When the etch step (*Si)(*SiH)SiF2 → the surface without it + SiF2(g) (SiF2 leaving; once the site has reacted with 1 HF) on hydrogen-terminated silicon (110) with one Si-H bond per top-layer atom (simulation cell of 1.25 nm²) is calculated with HSE06-D3(BJ)//r²SCAN+rVV10 with a ωB97M-V cluster correction (remark: r2SCAN+rVV10 missed its lab check on desorption), the ΔE_r (final state: separated products) is 1.73 eV and the desorption energy of the gas-phase product is 0.34 eV.

When ZrPdSi (Pnma) (r2SCAN structure, axes b < a < c) is calculated with r²SCAN + Boltzmann transport with a constant relaxation time (remark: this method missed its lab check on Hall coefficients for a constant mean free path), the low-field ordinary Hall constant at 295 K for a field applied along the a direction (positive if hole-like) is -214 ×10⁻¹⁰ m³/C, the 295 K ordinary Hall coeff. (low field, B along b, − for electrons, + for holes) is 64.6 ×10⁻¹⁰ m³/C, the low-field ordinary Hall coefficient R_H at 295 K for B ∥ c is 22.7 ×10⁻¹⁰ m³/C and the ordinary Hall effect (OHE) coefficient averaged over orientations at 295 K (weak field, negative for electrons) is -42.3 ×10⁻¹⁰ m³/C.

When a C atom (in CH3Zn; bonded to 3 H and Zn) of reacted ZnMe2 (split into CH3Zn (on Cu) and CH3 (on Cu)) on clean Cu(111) surface (adsorbed at an areal density of 1.14/nm²) is calculated with r²SCAN on r²SCAN+rVV10 geometries (remark: other products may be lower), the ground-state partial charge on C from Bader analysis is -0.38 e.

When a Ga atom (bonded to 4 O; 2.80 Å from the defect) at interstitial H (charge -1; as a hydroxyl; nearest metals In at 2.6 Å, In at 2.6 Å, In at 2.7 Å, Ga at 2.8 Å and In at 2.8 Å) in amorphous InGaZnO_x (In/Ga/Zn molar ratio 2/2/1) is calculated with HSE06 on r²SCAN geometries (remark: such values missed their lab check; a learned potential made the glass; it may ionize in a larger cell; metals trap two of the electrons, and in HSE06 such forms are almost never as stable as charge +1), the NQCC C_Q for Ga-71 is -14.6 MHz.

We ran CCSD(T)//ωB97X-D3(BJ) on the gas-phase dissociation TaI → Ta + I (remark: not checked against measurements; includes a large, rough spin-orbit shift; a ground state's spin is unsure; an atom's spin-orbit lowering may be too small) and found that its 0 K bond dissociation energy is 2.29 eV.

When a surface Ru atom (bonded to H, 6 Al and 4 Ru; 0.1 Å above the adsorbate-free surface's top heavy atom) beside reacted SiH(NMe2)3 (split into C6H18N3Si (on Ru) and H (on Ru)) on RuAl(110) (clean surface) (adsorbed at an areal density of 1.00/nm²) is calculated with r²SCAN ΔSCF on r²SCAN+rVV10 geometries (remark: its lab check passed, but had no case like this; its calibration, in a metal, may not carry over; other products may be lower), the Ru 3d5/2 core-level binding energy relative to E_F (calibrated against one experimental peak) is 278.58 eV.

When the reaction Si-O + H2O → Si-OH + H-O of one molecule with one Si-O bond in amorphous CaMgSi2O6 (at one 1.68 Å bond picked as typical, with the attacked Si bonded to 4 O, and the leaving O to 2 Si and 1 Ca at angles of 89° and 124° to the bond) is calculated with transition-state theory on r²SCAN+rVV10 (remark: not checked against measurements; a learned potential made the glass; other bonds change too; the search is unsure in glasses with a metal; includes a lasting rearrangement of the glass; no tunnelling or back reaction), the lg r at 400 °C (reaction frequency r per bond in s⁻¹, gas uptake equilibrated at 1 bar) is -5.8 and the lg r at 900 °C (reaction frequency r per bond in s⁻¹, gas uptake equilibrated at 1 bar) is -1.3.

We ran PBEsol on r²SCAN+rVV10 geometries on a shorted metal-ferroelectric-metal structure of Pca2_1 Hf0.5Zr0.5O2(001) with Ti-terminated TiN(111) as top and bottom electrodes (8 cation planes thick, ordered alloy, rock-salt TiN strained to fit the film, abrupt single-domain model, polarization counted from cubic fluorite, with 1 O added for each outermost cation at its top interface, polarized away from the top interface) (remark: not checked against measurements; the film became distorted at an interface; the reference film became distorted at an interface) and found that its Δ(E_CBM − E_F) at the top interface relative to the stoichiometric termination is 0.56 eV.

We ran harmonic transition-state theory on rev-vdW-DF2 on the reaction Ir(Me-amd)* → Ir(CH3NC(CH2)NCH3)* + H* on Si-terminated IrSi(011) (axes b < a < c) (Me-amd: N,N'-dimethylacetamidinate) (remark: this method missed its lab check on barriers) and found that its log10 of the forward rate constant in s⁻¹ at 200 °C is 0.7, its log10 of the forward rate constant in s⁻¹ at 300 °C is 2.7, its log10 of the forward rate constant in s⁻¹ at 400 °C is 4.2 and its common logarithm of the rate constant of the back reaction in s⁻¹ per site, at 300 °C and unit coverages is 4.6.

We ran r²SCAN-D4//ωB97X-D3(BJ) on the gas-phase ion-pair formation e⁻ + RhCl(OH) → RhCl⁺ + OH⁻ + e⁻ (remark: not checked against measurements) and found that its minimum energy thermochemically required for the reaction at 0 K is 10.37 eV.

We ran r2SCAN on hexagonal silicon carbide (SiC) (P63mc) (polytype 4H, balanced biaxial tensile strain parallel to (0001), thickness free to relax) and found that its relative volume change at 24% biaxial strain is 50.2 % and its relative volume change at 26% biaxial strain is 54.8 %.

We ran r²SCAN+rVV10 on the reaction Ru(tmm)(CO)3 → Ru(tmm)(CO)2* + CO* (Ru(tmm)(CO)3 = tricarbonyl(trimethylenemethane)ruthenium) at a full inhibitor layer of 3-hexyne (bound by hexyne → C6H9* + ½ H2; 3.2 per nm²), less one molecule per cell, on clean Ru(0001) surface (A = 1.57 nm² per cell) (remark: not checked against measurements; the inhibitors move aside, over an unknown barrier) and found that its ΔE_rxn (separated reactants → adsorbed products) is -2.25 eV.

When gaseous MoCl(PMe3)2 (name: chlorobis(trimethylphosphine)molybdenum) is calculated with B2GP-PLYP-D3(BJ)//ωB97X-D3(BJ) (remark: not checked against measurements), the vertical ionization potential is 5.58 eV, the IP_ad is 5.23 eV, the VEA is 0.45 eV, the AEA is 0.74 eV and the vertical photodetachment energy of the anion is 1.01 eV.

When an In atom (bonded to 4 O and 1 H; to 4 O without the defect; 1.97 Å from the defect) at interstitial H (charge -1; as H on metal; nearest metals Zn at 1.7 Å, In at 2.0 Å, Zn at 2.5 Å, Ga at 3.1 Å and Zn at 3.1 Å) in amorphous InGaZnO_x (In/Ga/Zn molar ratio 1/1/2) is calculated with LAK on r²SCAN geometries (remark: such values missed their lab check, which had only other elements; a learned potential made the glass; usually not the lowest form at this charge; the sign means little, as η is near 1), the C_Q (e²qQ/h) of ¹¹⁵In is 204 MHz.

When the dissociative attachment process e + AlH3(PH3) → H⁻ + AlH2(PH3) in the gas phase is calculated with r²SCAN-D4//ωB97X-D3(BJ) (remark: not checked against measurements), the minimum energy thermochemically required for the reaction at 0 K is 2.68 eV.

We ran CCSD(T)//ωB97X-D3(BJ) on gaseous TiF4 (name: titanium tetrafluoride) (remark: not checked against measurements) and found that its IP_ad is 14.47 eV, its VEA is 0.62 eV and its AEA is 1.65 eV.